Simulation summary

Formula & Space group & Case & Method & Remark & Result \\
\hline
2H-stacked WS2 (P63/mmc) in which manganese substitutes for 4.17% of the tungsten atoms (impurity density 7.7×10²⁰ cm⁻³) & - & bulk vdW solid, neutral dopant array, undoped-host lattice parameters from r2SCAN+rVV10, site point group mm2, SOC off & LAK on r2SCAN+rVV10 geometries & not checked against measurements; another form is close in energy, and other methods may prefer it; the valence band edge is ill-defined & energy of the lowest majority-spin VBM-derived level relative to the undoped VBM -0.331 eV; spectral weight, lowest split VBM level (majority spin) 41 %; shift of the second-lowest majority-spin VBM-derived level upon doping 0.090 eV; majority-spin spectral weight of the second-lowest VBM sublevel 33 %; shift on doping of the third-lowest level into which the valence band edge splits, majority spin 0.531 eV; majority-spin spectral weight of the third-lowest split valence-band-edge level 23 % \\
scission of surface-bound Al(CH3)3 into surface-bound Al(CH3)2 and CH3 on Mo(321) predosed with Al to 5.4 atoms/nm² & - & 1.11 nm² surface supercell & harmonic transition-state theory on optB88-vdW//rev-vdW-DF2 & the same calculation in rev-vdW-DF2 missed its lab check on clean surfaces' barriers; the barrier may be too low, as DFT didn't follow the whole path; may be too fast, as any rise to the separated fragments isn't counted & log10 of the probability of reaction per surface impingement from the gas at 300 °C 0.0 \\
surface reaction SiH2I2* → SiHI2* + H* on silicon-terminated Mo3Si(110) precovered with 3.7 N(CH3)2/nm² & - & 1.35 nm² surface supercell & optB88-vdW//rev-vdW-DF2 & the same calculation in rev-vdW-DF2 missed its lab check on clean surfaces' barriers; the layer rearranges into a higher form than its reference, and a lower one may exist; the search may have missed a lower arrangement of the layer & activation energy from the adsorbed reactant 0.29 eV; activation energy of the reverse reaction from the separately adsorbed products 0.33 eV; ETS(covered) − ETS(clean), both relative to the gas phase 0.65 eV \\
an O dangling bond (backed by one Si) near the interface of SiO2 on Si(110) & - & 5.7 Å into the amorphous SiO2 from interface 1, total charge 0, reaction: O-H + H′2 → O-H′ + HH′ & RPBE & one path at one site in one model; the same calculation in HSE06 missed its lab check & activation energy of the forward reaction 2.66 eV; reverse activation energy 2.66 eV; energy change of the reaction (products minus reactants) 0.00 eV \\
Na2Si2O5 with an amorphous structure & - & one H2 molecule, at one cell's bottleneck, in a ring of 2 Na, 3 Si and 5 O atoms, centred 1.74 Å from the nearest atom of the undisturbed glass, closest contact H to O 2.01 Å & PBE0-D3(BJ) on r2SCAN+rVV10 geometries & not checked against measurements; a learned potential made the glass; bonds of the glass change & bottleneck energy of the easiest permeation path through the glass, relative to the permeant in vacuum 0.58 eV; percolation barrier for diffusion through the glass, measured from the deepest site 0.75 eV \\
near-surface diffusion of N away from the bulk in Co/Si-terminated CoSi(100) & - & nitrogen at 1.3 atoms/nm², resurfacing from the most favorable site at most 2.15 Å deep to the most favorable surface site & RPBE on rescaled rev-vdW-DF2 geometries & not checked against measurements & overall energy barrier without zero-point correction 0.51 eV \\
amorphous GaZnO_x (Ga/Zn = 1/1) & - & Ga atom (with a share of the trapped electrons; neighbours O at 1.88, 1.90 and 1.99 Å; nearest metal Zn at 2.34 Å; 4.6 Å from the defect) at interstitial H (charge -1; as a hydroxyl; nearest metals Zn at 2.5 Å, Zn at 2.6 Å, Zn at 3.0 Å, Ga at 3.0 Å and Zn at 3.2 Å) & r²SCAN & not checked against measurements; a learned potential made the glass; metals trap two of the electrons; without the cell's charged background, about 0.2 eV higher per unit of positive charge; with the core hole its sign may differ & initial-state ΔBE(Ga 1s) vs. the Ga mean in the defect-free film -0.25 eV; initial-state Ga 1s core-level binding energy shift relative to the same atom in the defect-free structure -0.45 eV \\
B-for-Si substitution at the (Si2O)≡Si• dangling-bond site near HfSiO4 on Si(001) & - & d = 0.6 Å into Si, interface 2: lower Si(001)/HfSiO4 & HSE & one site in one model; not checked against measurements & passivation reaction energy (negative if exothermic) exchanging atoms with α-rhombohedral B and Si (Fermi level at mid-gap of Si) -0.44 eV \\
amorphous HfO2 with a surface OH density of 6.7 nm⁻² & - & surface Hf atom (bonded to 7 O, and to F of the adsorbate; 1.6 Å below the adsorbate-free surface's top heavy atom) beside intact adsorbed SiF2, at a coverage of 0.84/nm² & HSE06 ΔSCF on r2SCAN+rVV10 geometries & its lab check passed, but had no case like this; one small patch, and a learned potential made the glass; less sure for a transition metal in a compound & Hf 4f7/2 BE shift from the substrate signal 1.04 eV \\
Zn substitutional at the S site of freestanding single-layer 2H-MoS2 & - & - & HSE & - & preferred charge state when the Fermi level lies at the middle of the band gap 0.00 e; q_max (stable charge states) 1 e; minimum stable charge state -1 e \\
Ge(001)-(2×1), bare except at the reaction site & - & reaction SnH2* → Sn* + H2(g) (elimination from an adsorbed fragment; the group's H leaves with one of its own H atoms) bridging neighbouring atoms of two dimers in one row (Ge and Ge), surface cell area 2.56 nm² & r2SCAN+rVV10 & not checked against measurements; a state with two lone dangling bonds may have a lower, spin-polarized form; the surface rearranged as it relaxed & activation energy Ea 0.89 eV; Eb,rev referenced to the adsorbed products 0.81 eV \\
Zn2SnO4 (P4122) with Ga on 6.25% of the Zn sites (1.5×10²¹ cm⁻³) & - & periodic array of neutral dopants, site beside 6 O, at the undoped r2SCAN lattice, site symmetry 2, no spin-orbit coupling & HSE06 on r2SCAN geometries & this method missed its lab check; another form is close in energy, and other methods may prefer it & calculated doping-induced band gap change between the host-like band edges -0.187 eV \\
α-cristobalite SiO2(101) with 4.9 single silanols per nm² & - & band of the symmetric C-H stretch of CH3 bonded to N (one mode per cell) at the reacting site after the step O-HfCl3* + MeNH2 → O-HfCl2(NHMe)* + HCl (earlier: HfCl4 binds at O-H and loses Cl as HCl), 1.6 nm² cell & rev-vdW-DF2 & not checked against measurements; the product may have lower forms & infrared intensity I⊥ (per cell, field perpendicular to the surface plane) 47 km/mol \\
titanium dioxide & #141 & anatase, [100] shear on (011) under otherwise stress-free conditions & HSE06 on r2SCAN geometries & on a coarse k-mesh that may miss the band edges & bandgap at the r2SCAN peak stress 3.67 eV \\
otherwise clean Si(111)-2×2 with adatoms & - & band of the bend of GeH bonded to three Si (mixed with the bend of SiH bonded to four Si; 2 modes per cell) at the reacting site before the step H* + H* → H2(g) (at an adatom and the nearest rest atom (Si-H and Ge-H)), 1.5 nm² supercell & rev-vdW-DF2 & - & intensity-weighted ⟨ν̃_harm⟩ 553 cm-1 \\
aqueous peroxyacetic-acid/HF oxidation of the Ge-Si bond in GeH3-SiH3 (a SiGe cluster model) & - & +3 explicit H2O, [preassociated etchant] = 1 M, one-step oxidation & B3LYP-D4/C-PCM & this method missed its lab check; ωB97M-V's barriers for Ge and SiGe are far above those from measured etch rates & free-energy increase ΔG at 25 °C between the two states identified by ωB97M-V as setting the barrier 107.5 kJ mol⁻¹ \\
Si3H8* → SiH3SiH2* + SiH3* on tetragonal MoSi2(112) (Si-terminated) with 4.0 N(CH3)2/nm² preadsorbed & - & 1.24 nm² surface supercell & RPBE//rev-vdW-DF2 & only an estimate, as no saddle converged; the reactant is unbound in this method, so this means little & activation energy from the adsorbed reactant 2.46 eV \\
single O vacancy in the near-interface region of an amorphous SiO2/(-201)-oriented β-Ga2O3 structure & - & 0.9 Å into the β-Ga2O3 from interface 2, total charge +1, reaction: H in the O vacancy → the vacancy + H on a nearby anion & r²SCAN & one path at one site in one model; the products have a lower arrangement; not checked against measurements & reverse activation energy 0.47 eV; energy change of the reaction (products minus reactants) 1.05 eV \\
hydroxylated α-Al2O3(0001) surface with 15.3 bridging OH groups per nm² & - & band of the O-H stretch of hydrogen-bonded OH bonded to two Al (the higher in wavenumber of 2 such; one mode per cell) at the reacting site before the step O-H* + O-Hf(OH)3* → (O)2Hf(OH)2* + H2O (earlier: HfCl4 binds at O-H and loses Cl as HCl, then H2O replaces the grafted group's Cl with OH, releasing HCl (three times)), 1.4 nm² supercell & GGA-PBEsol & not checked against measurements & infrared intensity I⊥ (per cell, field perpendicular to the surface plane) 140 km/mol \\
zinc-blende ZnS & #216 & silicon substitutional on zinc (Si_Zn), under the most favourable growth conditions for the dopant, Δμ_Si = 0 eV and Δμ_Zn = -0.83 eV relative to the elemental phases & r2SCAN with HSE06 band edges & not checked against measurements & formation energy (charge +2, Fermi level at VBM) -2.03 eV; formation energy (charge +1, Fermi level at VBM) 0.39 eV; formation energy (charge 0, Fermi level at VBM) 2.61 eV; formation energy (charge -1, Fermi level at VBM) 6.06 eV; formation energy (charge -2, Fermi level at VBM) 9.69 eV; formation energy ΔEf with the Fermi level at the center of the bandgap 1.35 eV \\
As2Se3 with an amorphous structure & - & reaction As-As + HF → As-F + H-As of one molecule with one As-As bond, average of 3 typical bonds & r2SCAN+rVV10 & this method missed its lab check on reaction energies; a learned potential made the glass & energy of reaction from the separated gas molecule and glass, negative when energetically favored 0.58 eV \\
gas-phase reaction HfI4 + SiCl(OSiH3)3 → HfClI3 + SiI(OSiH3)3 & - & second reactant: a molecular model of a chloride; surface modeled: silica & transition-state theory with Eckart tunneling on ωB97M-V//ωB97X-D3(BJ) & not checked against measurements; another of the model's groups binds in the highest saddle, which may lie too low & log10 of the bimolecular rate constant in cm³/(molecule·s) at 100 °C (high-pressure limit) -25.6; log10 of the bimolecular rate constant in cm³/(molecule·s) at 200 °C (high-pressure limit) -23.7; log10 of the bimolecular rate constant in cm³/(molecule·s) at 300 °C (high-pressure limit) -22.5; log10 of the bimolecular rate constant in cm³/(molecule·s) at 400 °C (high-pressure limit) -21.5 \\
zinc-blende cadmium telluride & #216 & vacancy-fluorine pair (V_Cd–F_Te), most stable configuration of each charge state & HSE & not checked against measurements & relaxation volume in charge state +1 with the Fermi level at the valence band maximum -1.6 Å^3; relaxation volume of the defect with charge +1, electron chemical potential at the CBM 12.2 Å^3; minimum dE_f/dε over defect orientations for biaxial tensile strain in the (001) plane, q = +1, EF at the VBM -35 meV/%; max. slope of formation energy vs. (001) biaxial tensile strain across orientational variants of the defect, q = +1, EF = VBM 78 meV/%; strain derivative of the defect formation energy for uniaxial stress along [110] (tensile strain positive), charge state +1, EF at the VBM, minimum over defect orientations -22 meV/%; max. dE_f/dε over orientations (uniaxial stress ∥ [110], tensile ε > 0, q = +1, EF = E_VBM) 76 meV/% \\
uncovered (110) face of tantalum & - & surface Ta atom (bonded to H and 10 Ta, and to N and Si of the adsorbate; 0.2 Å above the adsorbate-free surface's top heavy atom) beside reacted trisilylamine (split into H3NSi3 (on Ta) and 6 × H (on Ta)), at a coverage of 0.81/nm² & PBEsol ΔSCF on r2SCAN+rVV10 geometries & its lab check passed, but had no case like this; other products may be lower & EB(Ta 4f7/2) (EF = 0, calibrated to one experimental line) 22.43 eV; Ta 4f7/2 BE shift from the substrate signal 0.86 eV \\
amorphous oxide with a metal composition of In:Ga:Zn = 1:4:1 & - & O atom (bonded to 3 Ga; 2.84 Å from the defect) at an O vacancy holding one H (charge -1; as H on metal; the missing O was bonded to 1 In, 2 Ga and 1 Zn; nearest metals Ga at 1.7 Å, Zn at 2.1 Å, In at 2.3 Å, Ga at 2.6 Å and Ga at 3.4 Å) & HSE06 on r2SCAN geometries & such values missed their lab check; a learned potential made the glass; metals trap two of the electrons, and in HSE06 such forms are almost never as stable as charge +1; includes a lasting rearrangement of the glass & ¹⁷O quadrupole coupling constant (C_Q) 5.68 MHz \\
splitting of CH2CH2NCH2* into C2H4* and CH2N* on the Ni2Al3(10-11) surface with aluminum as the outermost layer & - & - & optB88-vdW//rev-vdW-DF2 & not checked against measurements & ΔE_rxn (species adsorbed separately) -0.88 eV \\
a 6-layer stack of WSe2 in AbA BcB CaC AbA BcB AbA stacking & - & sites lettered from the bottom, anions in capitals & rev-vdW-DF2 & not checked against measurements & energy of the valence band top measured from the vacuum level above -5.075 eV; energy of the conduction band bottom with the top-side vacuum level set to zero -4.096 eV \\
reaction SiH2I2* → SiH2I* + I* on Si-terminated NiSi2(111) precovered with 6.1 I per nm² & - & 1.15 nm² surface supercell & harmonic transition-state theory on r2SCAN+rVV10//rev-vdW-DF2 & the same calculation in rev-vdW-DF2 missed its lab check on clean surfaces' barriers & base-10 logarithm of the forward reaction rate constant in s⁻¹ at 200 °C 4.4; base-10 logarithm of the forward reaction rate constant in s⁻¹ at 300 °C 5.8; base-10 logarithm of the forward reaction rate constant in s⁻¹ at 400 °C 6.7; common logarithm of the rate constant of the back reaction in s⁻¹ per site, at 300 °C and unit coverages 5.5; base-10 logarithm of the reaction probability per incident gas molecule at 300 °C, if not blocked by the layer -5.8 \\
dissociation of adsorbed HCHO into HCO* and H* on Ru(0001) carrying 0.6 p-cymene per nm² & - & 1.59 nm² cell, cymene: p-cymene & optB88-vdW//rev-vdW-DF2 & the same calculation in rev-vdW-DF2 missed its lab check on clean surfaces' barriers; an adsorbed state may be short-lived & activation energy of the reverse reaction from the separately adsorbed products 0.41 eV \\
amorphous In-Ga-Zn oxide (In:Ga:Zn = 5:1:6) & - & In atom (with a share of the trapped electrons; neighbours O at 2.12, 2.15, 2.16, 2.22 and 2.52 Å; nearest metal Zn at 2.94 Å; 4.73 Å from the defect) at interstitial H (charge -1; as a hydroxyl; nearest metals In at 2.6 Å, In at 2.6 Å, In at 2.6 Å, Ga at 2.7 Å and Zn at 2.9 Å) & r²SCAN & a learned potential made the glass; it may ionize in a larger cell; metals trap two of the electrons, and in HSE06 such forms are almost never as stable as charge +1; includes a lasting rearrangement of the glass & defect-induced increase in the s-electron population of the atom's sphere 0.06 \\
amorphous Ga-Zn oxide (Ga:Zn = 1:5) & - & Ga atom (bonded to 4 O at 1.82 to 1.91 Å), defect-free, quenched sample 5 & HSE06 on r2SCAN geometries & such values missed their lab check; a learned potential made the glass & C_Q(⁷¹Ga) -17.4 MHz \\
ferroelectric Pca2_1 Hf0.5Zr0.5O2(001) film sandwiched between Ti-terminated TiN(111) electrodes under short-circuit conditions & - & film of 8 cation layers, ordered alloy, rock-salt TiN strained to the film lattice, abrupt monodomain model, polarization zero in cubic fluorite, O deficit of 1/6 per outermost cation at the top interface, polarization pointing toward the top interface & RPBE on r2SCAN+rVV10 geometries & not checked against measurements; a band edge is near the Fermi level in r2SCAN+rVV10, so carriers may spill into the film; electrons in the film probably pin an interface's barrier; the reference film became distorted at an interface & change in conduction band offset at the top electrode relative to the stoichiometric interface -0.05 eV \\